Simulation summary

In-Ga-O in the amorphous phase (In:Ga at. ratio 2:1), O atom (bonded to 3 In and 1 Ga; 2.53 Å from the defect) at interstitial H (charge +1; as a hydroxyl; nearest metals In at 2.3 Å, In at 2.6 Å, In at 2.7 Å, In at 2.7 Å and Ga at 3.0 Å)
functional: HSE06 on r2SCAN geometries
remark: such values missed their lab check; a learned potential made the glass
quadrupole coupling C_Q of ¹⁷O: -2.14 MHz

amorphous In-Ga-Zn-O (In:Ga:Zn = 1:4:1), O atom (bonded to 3 In; 2.46 Å from the defect) at an O vacancy (charge +2; the missing O was bonded to 3 In and 1 Ga; nearest metals In at 2.4 Å, In at 2.5 Å, In at 2.5 Å, Ga at 2.5 Å and Ga at 3.2 Å)
functional: HSE06 on r2SCAN geometries
remark: such values missed their lab check; a learned potential made the glass; includes a lasting rearrangement of the glass
quadrupole coupling C_Q of ¹⁷O: 5.66 MHz

amorphous In2O3, O atom (bonded to 3 In; 2.72 Å from the defect) at an O vacancy holding two H (charge 0; as two H on metals; the missing O was bonded to 4 In; nearest metals In at 2.0 Å, In at 2.2 Å, In at 2.3 Å, In at 2.4 Å and In at 3.3 Å)
functional: r2SCAN
remark: such values missed their lab check; a learned potential made the glass
quadrupole coupling C_Q of ¹⁷O: 5.39 MHz
field-gradient asymmetry η: 0.39

amorphous Ga-Zn oxide (Ga:Zn = 5:1), O atom (bonded to 2 Ga and 1 Zn; 3.70 Å from the defect) at an O vacancy holding one H (charge +1; as H on metal; the missing O was bonded to 3 Ga; nearest metals Ga at 1.8 Å, Ga at 2.3 Å, Ga at 3.1 Å, Zn at 3.1 Å and Ga at 3.5 Å)
functional: HSE06 on r2SCAN geometries
remark: such values missed their lab check; a learned potential made the glass
quadrupole coupling C_Q of ¹⁷O: 6.65 MHz

Ga-Zn-O in the amorphous phase (Ga:Zn at. ratio 1:2), O atom (bonded to 1 Ga and 2 Zn at 1.84 to 2.03 Å), pristine structure from quench run 6
functional: LAK on r2SCAN geometries
remark: such values missed their lab check; a learned potential made the glass
quadrupole coupling C_Q of ¹⁷O: 3.79 MHz

amorphous In-Ga-Zn oxide (In:Ga:Zn = 2:3:1), O atom (bonded to 3 Ga; 2.92 Å from the defect) at interstitial H (charge +1; as a hydroxyl; nearest metals Ga at 2.4 Å, Ga at 2.6 Å, In at 2.7 Å, Ga at 2.8 Å and Ga at 3.0 Å)
functional: HSE06 on r2SCAN geometries
remark: such values missed their lab check; a learned potential made the glass; the sign means little, as η is near 1
quadrupole coupling C_Q of ¹⁷O: 3.59 MHz

amorphous In-Ga-Zn oxide (In:Ga:Zn = 2:1:3), O atom (bonded to 2 In and 2 Zn; 2.88 Å from the defect) at an O vacancy holding one H (charge -1; as H on metal; the missing O was bonded to 1 In, 1 Ga and 1 Zn; nearest metals Zn at 1.7 Å, Ga at 1.7 Å, In at 2.3 Å, In at 2.8 Å and Zn at 3.2 Å)
functional: HSE06 on r2SCAN geometries
remark: such values missed their lab check; a learned potential made the glass; it may ionize in a larger cell; metals trap two of the electrons, and in HSE06 such forms are almost never as stable as charge +1; the sign means little, as η is near 1
quadrupole coupling C_Q of ¹⁷O: -2.60 MHz

amorphous In-Ga-Zn oxide (In:Ga:Zn = 2:1:2), O atom (of a hydroxyl; neighbours Ga at 1.98 Å (which has 4 O), In at 2.24 Å (5 O), In at 2.31 Å (6 O); H at 1.031 Å; 1.03 Å from the defect) at interstitial H (charge +1; as a hydroxyl; nearest metals In at 2.6 Å, In at 2.7 Å, Ga at 2.7 Å, In at 2.8 Å and In at 3.0 Å)
functional: HSE06 on r2SCAN geometries
remark: such values missed their lab check; a learned potential made the glass; the sign means little, as η is near 1
quadrupole coupling C_Q of ¹⁷O: -3.02 MHz
field-gradient asymmetry η: 0.97